DFT results

| crystal | space group | functional | result |
|---|---|---|---|
| CaZrF6 (calcium zirconium hexafluoride) | R-3 | r2SCAN+rVV10 | stress-optical constant C_max 19.9 per TPa; highest AO figure of merit for longitudinal acoustic waves 22.67 10⁻¹⁵ s³/kg; Brillouin figure (n⁷p²/ρv)_max 164.4 10⁻⁹ m² s/kg |
| BiPtBr | P4/nmm | r2SCAN+rVV10 | total magnetic moment per atom 0.00 μ_B/atom |